Calculated properties

Formula & Space group & Theory & Result \\
\hline
BSn$_3$Zr$_5$ & P6$_3$/mcm, #193 & DFT-r2SCAN & states at the Fermi level 0.54 per eV per atom \\
C6H14CuO8 & P21/c & r2SCAN+rVV10 shifted to the HSE06 gap & refractive index at long wavelengths 1.55; electronic permittivity 2.42; refractive index at 589 nm 1.57; birefringence at long wavelengths 0.089; birefringence at 589 nm 0.093; Abbe number 70 \\